First-principles data

* beta-Si3N4 [No. 176], Ag interstitial (Ag(i)), net spin 0 μB at charge -1 and 1 μB at charge -2: HISS (remark: one charge is never the lowest (negative U); one vibration describes it poorly; from an extrapolated curve; such barriers missed their lab check, and real ones can be far lower) Marcus capture barrier (electron capture at charge -1) 0.30 eV, Marcus capture barrier (hole capture at charge -2) 1.84 eV
* silanol-terminated α-quartz SiO2(0001) slab (geminal SiOH: 9.7 nm⁻²), C atom (in C3H10N, which has no bond to the surface; bonded to 3 H and N) of reacted HNEtMe (turned into C3H10N (with H from the slab, with no bond to the surface)), coverage 0.70 per nm²: PBEsol ΔSCF on r2SCAN+rVV10 geometries (remark: not checked against measurements; other products may be lower) core-level C 1s binding-energy shift (relative to C bonded to 3 H and N in gaseous HNEtMe) 0.97 eV
* amorphous AlOF, reaction Al(acac)* + F* + Hacac(g) → Al(acac)2* + HF(g) at a top Al atom (originally bonded to 4 F and 2 O), in a rebuilt form of the surface, 1.39 nm² cell: HSE06-D3(BJ)//r2SCAN+rVV10 (remark: not checked against measurements; a state may be metastable; one site of one small amorphous model) reaction energy of the ligand's uptake 0.52 eV
* the gas-phase dissociation CF3CF2CHF2⁻ (much stretched) → C2F5 + CHF2⁻, parent molecule: 1,1,1,2,2,3,3-heptafluoropropane: ωB97M-V//ωB97X-D3(BJ) (remark: not checked against measurements; the ion is at best metastable) dissociation energy at 0 K 2.99 eV
* monoclinic HfO2 [P21/c], Mo on Hf's site, net spin 1 μB at charge +1 and 2 μB at charge 0: hybrid DFT (HSE06) (remark: such values missed their lab check) relaxation energy (charge +1, from the geometry of charge 0) 0.98 eV, Huang Rhys factor (charge +1, from the geometry of charge 0) 20, effective phonon energy (charge +1, along the +1/0 configuration coordinate) 43 meV, relaxation energy (charge 0, from the geometry of charge +1) 1.05 eV, Huang Rhys factor (charge 0, from the geometry of charge +1) 22, effective phonon energy (charge 0, along the +1/0 configuration coordinate) 42 meV
* the gas-phase dissociation Si(O)MeCl → SiMeCl + O: ωB97M-V//ωB97X-D3(BJ) (remark: not checked against measurements) bond dissociation energy at 0 K 6.05 eV
* amorphous InGaZnO4, O atom (bonded to 2 In and 1 Ga; 3.17 Å from the defect) at interstitial H (charge -1; as a hydroxyl; nearest metals Ga at 2.5 Å, Ga at 2.5 Å, Zn at 2.6 Å, Zn at 3.0 Å and In at 3.3 Å): LAK on r2SCAN geometries (remark: such values missed their lab check; a learned potential made the glass; it may ionize in a larger cell; metals trap two of the electrons, and in HSE06 such forms are almost never as stable as charge +1; includes a lasting rearrangement of the glass) quadrupole coupling C_Q of ¹⁷O 5.23 MHz
* initially bare Al(110), after adsorbing 4.4 I per nm², removal of one surface atom as Al(g), 0.90 nm² cell: r2SCAN+rVV10 (remark: not checked against measurements; an upper bound) removal energy (at the easiest site found, with any ligands taken from the surface) 4.00 eV
* aqueous [Au(OH)2]⁻, linear, singlet: ωB97M-V/SMD//B3LYP-D4 with no outer waters intrinsic atomic orbital charge on Au 0.43 e, mean intrinsic atomic orbital charge per hydroxide ligand -0.71 e, intrinsic atomic orbital charge on the most positive H 0.376 e
* the gas-phase dissociative electron attachment e⁻ + IrOF4 → IrOF3⁻ + F: PBE0-D3(BJ)//ωB97X-D3(BJ) (remark: not checked against measurements; a ground state's spin is unsure) thermochemical threshold energy at 0 K -1.51 eV
* ZrB2 [No. 191], Cu interstitial (Cu(i)): optB86b-vdW on r2SCAN geometries (remark: not checked against measurements; may not be converged with the cell's size; it pushes an atom of B off its site) solution energy (against bulk Cu) 6.60 eV
* breakdown of SiH2(CH3)2 already adsorbed on molybdenum (110) into SiH2CH3* and CH3*: optB88-vdW//rev-vdW-DF2 (remark: not checked against measurements) reaction energy (each species adsorbed separately) -0.48 eV